{"formula": "Sn4As3", "sg": "R-3m", "xc": "r2SCAN+rVV10", "cohesive energy [eV per atom]": 3.38}
{"formula": "pyrite-type OsS2", "sg": "Pa-3", "xc": "DFT (r2SCAN)", "cohesive energy [eV per atom]": 5.13, "observed": "cohesive energy 5.11 eV per atom (heats of formation)"}
{"formula": "HfAg", "sg": "P4/nmm", "xc": "r2SCAN+rVV10", "cohesive energy [eV per atom]": 5.05}
{"formula": "β-ruthenium tetraphosphide", "xc": "DFT (r2SCAN)", "cohesive energy [eV per atom]": 4.50}
{"formula": "CoCO3", "sg": "R-3c", "xc": "DFT (r2SCAN)", "cohesive energy [eV per atom]": 5.53}
{"formula": "EuB6", "sg": "Pm-3m", "xc": "DFT (r2SCAN)", "cohesive energy [eV per atom]": 6.17}
{"formula": "MnP-type iridium monosilicide", "sg": "Pnma", "case": "on the r2SCAN structure", "xc": "RPA", "cohesive energy [eV per atom]": 6.50}
{"formula": "zinc-blende gallium mononitride", "xc": "r2SCAN+rVV10", "cohesive energy [eV per atom]": 4.62, "observed": "GaN (P63mc): cohesive energy 204.8 kcal/mol, or 4.44 eV per atom"}
{"formula": "cotunnite-type PbBr2", "sg": "Pnma", "xc": "DFT (r2SCAN)", "cohesive energy [eV per atom]": 2.88, "observed": "cohesive energy 2.42 eV per atom (heats of formation)"}
{"formula": "tetragonal zirconium oxide", "xc": "DFT (r2SCAN)", "cohesive energy [eV per atom]": 7.51, "observed": "ZrO2 (phase not stated): cohesive energy 7.7 eV per atom (heat of atomization, solid oxide)"}
{"formula": "chromite (FeCr2O4)", "xc": "DFT (r2SCAN)", "cohesive energy [eV per atom]": 5.42}
{"formula": "potassium mercuricyanide (K2Hg(CN)4)", "sg": "Fd-3m", "xc": "r2SCAN+rVV10", "cohesive energy [eV per atom]": 4.78}
{"formula": "Heusler Co2FeGa", "xc": "DFT (r2SCAN)", "cohesive energy [eV per atom]": 4.49}
{"formula": "rock-salt zirconium(III) nitride", "xc": "DFT (r2SCAN)", "cohesive energy [eV per atom]": 7.18, "observed": "cohesive energy 335 kcal/mol"}
{"formula": "α-K2Hg3Sn2S8", "xc": "DFT (r2SCAN)", "cohesive energy [eV per atom]": 2.87}
{"formula": "Bi2Fe4O9", "sg": "Pbam", "xc": "DFT (r2SCAN)", "cohesive energy [eV per atom]": 4.81}
{"formula": "common salt (NaCl)", "xc": "DFT (r2SCAN)", "cohesive energy [eV per atom]": 3.28, "observed": "cohesive energy 3.2 eV per atom (single crystal, from experimental ionic cohesive energy, ionization energy and electron affinity)"}
{"formula": "CdCl2-type NiCl2", "sg": "R-3m", "xc": "DFT (r2SCAN)", "cohesive energy [eV per atom]": 3.47, "observed": "cohesive energy 3.37 eV per atom (heats of formation)"}
{"formula": "B20 manganese silicide", "sg": "P213", "xc": "DFT (r2SCAN)", "cohesive energy [eV per atom]": 4.27}
{"formula": "pyrite-type platinum diantimonide", "sg": "Pa-3", "xc": "r2SCAN+rVV10", "cohesive energy [eV per atom]": 4.43}
{"formula": "rutile-type iridium(IV) oxide", "case": "on the r2SCAN structure", "xc": "RPA", "cohesive energy [eV per atom]": 4.85, "observed": "cohesive energy 4.6736 eV per atom (tetragonal, 0 K)"}
{"formula": "half-Heusler MnIrSn", "xc": "DFT (r2SCAN)", "cohesive energy [eV per atom]": 4.84}
{"formula": "YCo3B2", "sg": "P6/mmm", "xc": "DFT (r2SCAN)", "cohesive energy [eV per atom]": 5.50}
{"formula": "tetragonal Fe2B", "sg": "I4/mcm", "xc": "r2SCAN+rVV10", "cohesive energy [eV per atom]": 5.64}
{"formula": "3R-ZrCl2", "sg": "R3m", "xc": "r2SCAN+rVV10", "cohesive energy [eV per atom]": 4.91}
{"formula": "C14 Laves phase TiCr2", "xc": "DFT (r2SCAN)", "cohesive energy [eV per atom]": 3.78}
{"formula": "L12 TiRh3", "xc": "r2SCAN+rVV10", "cohesive energy [eV per atom]": 6.27}
{"formula": "thio-LISICON Li4GeS4", "xc": "DFT (r2SCAN)", "cohesive energy [eV per atom]": 3.66}
{"formula": "L12 Zr3Al", "xc": "DFT (r2SCAN)", "cohesive energy [eV per atom]": 5.47}
{"formula": "orthoferrite YbFO", "sg": "Pnma", "xc": "r2SCAN+rVV10", "cohesive energy [eV per atom]": 5.79}
{"formula": "zirconium chloride (ZrCl4)", "sg": "P2/c", "case": "on the r2SCAN+rVV10 structure", "xc": "diffusion Monte Carlo", "cohesive energy [eV per atom]": 4.36, "observed": "cohesive energy 4.28 eV per atom (heats of formation)"}
{"formula": "SrGa2O4", "sg": "P21/c", "xc": "r2SCAN+rVV10", "cohesive energy [eV per atom]": 5.27}